First-principles data

At the GGA-PBEsol level, a (11-20)-oriented CoV2BaO8 surface in #147 (7.7 Å thick) shows a density of states within about 0.2 eV of the Fermi level of 0.278 states/eV per atom, a spin polarisation near the Fermi level of -89.00 % and a largest spin moment on one atom of 1.855 μB.
At the GGA-PBEsol level, a (001) film of Au2Cu3Al2 (about 13 Å thick (on the ordered crystal's own axes)) shows a density of states within about 0.2 eV of the Fermi level of 0.372 states/eV per atom.
At the rVV10 level, a 2D slab of VMo2Se6 in #8 (number of layers: 2) shows a density of states within about 0.2 eV of the Fermi level of 0.317 states/eV per atom, a spin polarisation near the Fermi level of -22.50 % and a largest spin moment on one atom of 0.588 μB.
At the GGA-PBEsol level, W2Ta2C3Si in #12 shows a density of states within about 0.2 eV of the Fermi level of 0.391 states/eV per atom, a shear modulus (Hill average) of 75.27 GPa, a Young's modulus (Hill average) of 201.3 GPa, a Poisson's ratio (Hill average) of 0.337, a longitudinal speed of sound in a polycrystal of 4.749 km/s and a transverse speed of sound in a polycrystal of 2.353 km/s.
At the HSE level, a (110)-oriented Ni5Pt4 surface in #12 (10.0 Å thick) shows a density of states within about 0.2 eV of the Fermi level of 0.307 states/eV per atom, a spin polarisation near the Fermi level of -21.50 % and a largest spin moment on one atom of 1.414 μB.
According to GGA-PBEsol, a (110)-oriented GaCoRuZr surface in #216 (6.5 Å thick) (remark: doubtful) has a density of states within about 0.2 eV of the Fermi level of 0.824 states/eV per atom.
At the HSE level, a (10-10)-oriented NbTaN2 surface in #189 (14.6 Å thick) shows a density of states within about 0.2 eV of the Fermi level of 0.225 states/eV per atom.
According to r²SCAN, BiIr2O6 in #162 (remark: not the ground state) has a density of states within about 0.2 eV of the Fermi level of 0.327 states/eV per atom, a spin polarisation near the Fermi level of -44.48 % and a largest spin moment on one atom of 0.588 μB.
At the AM05 level, the (11-20) surface of BaPt2In in R-3m (9.3 Å film) (remark: doubtful) shows a density of states within about 0.2 eV of the Fermi level of 0.437 states/eV per atom.
At the r2SCAN+D3(BJ)-ATM level, the (101) surface of Ti3InAl2 in P4/mmm (8.4 Å film) shows a density of states within about 0.2 eV of the Fermi level of 1.007 states/eV per atom.
At the HSE level, a (110)-oriented Mo4W5Nb surface in #123 (8.9 Å thick) (remark: doubtful) shows a density of states within about 0.2 eV of the Fermi level of 0.556 states/eV per atom.
At the r2SCAN+D3(BJ) level, a 2D slab of OsKOBr4 in #12 (number of layers: 2) (remark: doubtful) shows a density of states within about 0.2 eV of the Fermi level of 0.788 states/eV per atom, a spin polarisation near the Fermi level of -6.72 % and a largest spin moment on one atom of 0.067 μB.
At the SOGGA level, CuY3 in #123 shows a density of states within about 0.2 eV of the Fermi level of 1.402 states/eV per atom and a mean Fermi velocity of 2.331 10⁵ m/s.
According to GGA-PBEsol, a (010)-oriented V5Si surface in #65 (12.2 Å thick) has a density of states within about 0.2 eV of the Fermi level of 1.209 states/eV per atom.
At the GGA-PBEsol level, a (10-10)-oriented ZnSc6Te2 surface in #189 (20.0 Å thick) shows a density of states within about 0.2 eV of the Fermi level of 1.227 states/eV per atom.
According to vdW-DF3-opt2, a (110)-oriented AlWTa2 surface in #123 (4.7 Å thick) has a density of states within about 0.2 eV of the Fermi level of 0.895 states/eV per atom.
At the r2SCAN+SOC level, a (110)-oriented W3Ti surface in #225 (11.1 Å thick) shows a density of states within about 0.2 eV of the Fermi level of 0.869 states/eV per atom.
According to BEEF-vdW, a (110)-oriented RuMnCrAs surface in #216 (8.3 Å thick) has a density of states within about 0.2 eV of the Fermi level of 1.018 states/eV per atom, a spin polarisation near the Fermi level of 30.92 % and a largest spin moment on one atom of 4.002 μB.
According to r²SCAN, a (110)-oriented NiLaCa2 surface in #99 (5.0 Å thick) has a density of states within about 0.2 eV of the Fermi level of 0.992 states/eV per atom.
At the HSE level, a (110) surface slab of dimanganese arsenide (Mn2As) (thickness ≈ 8 Å, Cu substituted for the outermost Mn) shows a density of states within about 0.2 eV of the Fermi level of 0.210 states/eV per atom, a spin polarisation near the Fermi level of 37.41 % and a largest spin moment on one atom of 4.080 μB.
According to GGA-PBEsol, Y3AsS2 in #164 has a density of states within about 0.2 eV of the Fermi level of 0.365 states/eV per atom, a shear modulus (Hill average) of 54.53 GPa, a Young's modulus (Hill average) of 137.3 GPa, an elastic constant C11 of 163.3 GPa, an elastic constant C12 of 50.72 GPa and an elastic constant C13 of 70.81 GPa.
According to r²SCAN, ZnAgGd2 in #123 has a density of states within about 0.2 eV of the Fermi level of 0.695 states/eV per atom, a mean Fermi velocity of 3.688 10⁵ m/s, a spin polarisation near the Fermi level of 16.73 % and a largest spin moment on one atom of 6.948 μB.
At the vdW-DF-C09 level, a (010)-oriented RuMoGe4 surface in #11 (5.2 Å thick) shows a density of states within about 0.2 eV of the Fermi level of 0.516 states/eV per atom.
According to N12, a (100)-oriented Sc3Se2S surface in #71 (9.4 Å thick) has a density of states within about 0.2 eV of the Fermi level of 0.708 states/eV per atom.
At the WC level, the (100) surface of CoPd3 in I4/mmm (7.6 Å film) shows a density of states within about 0.2 eV of the Fermi level of 1.437 states/eV per atom, a spin polarisation near the Fermi level of -69.02 % and a largest spin moment on one atom of 2.171 μB.
According to GGA-PBEsol, the (110) surface of HfV2WN2 in P4mm (8.7 Å film) has a density of states within about 0.2 eV of the Fermi level of 0.697 states/eV per atom.
According to GGA-PBEsol, a (10-11)-oriented Co5Te6 surface in #148 (10.8 Å thick) has a density of states within about 0.2 eV of the Fermi level of 0.850 states/eV per atom.
According to GGA-PBEsol, the (100) surface of InAu2Sb in Pmmn (4.3 Å film) has a density of states within about 0.2 eV of the Fermi level of 0.758 states/eV per atom.
At the BEEF-vdW level, a (110)-oriented ZnRhIrSi surface in #216 (8.4 Å thick) shows a density of states within about 0.2 eV of the Fermi level of 0.472 states/eV per atom.
At the GGA-PBEsol level, a (11-20)-oriented ZnNiPd2Sc4 surface in #166 (4.6 Å thick) shows a density of states within about 0.2 eV of the Fermi level of 0.990 states/eV per atom.
At the DFT-LDA level, a (001)-oriented NbTi2Si6 surface in #21 (13.1 Å thick) shows a density of states within about 0.2 eV of the Fermi level of 0.577 states/eV per atom.
According to HSE, a (10-10) surface slab of SnIn2Rh2 (~8 Å thick, indexed on the ordered crystal's axes, outermost In replaced by Ga) has a density of states within about 0.2 eV of the Fermi level of 0.354 states/eV per atom.